Simulation summary

Task: estimate the HSEsol result for Al5P2As3 (Imm2).
Answer: theoretical band gap 2.01 eV